Formula; Space group; System; Functional; D(E) averaged from about 0.2 eV below to about 0.2 eV above EF [states/eV per atom]
TiHf2C3; No. 164; (0001) in-plane biaxial strain of +1.5%; PBEsol; 0.154
ordered Zr0.5Ti0.5TaSi; No. 38; under an applied pressure of 6 GPa; r2SCAN; 0.722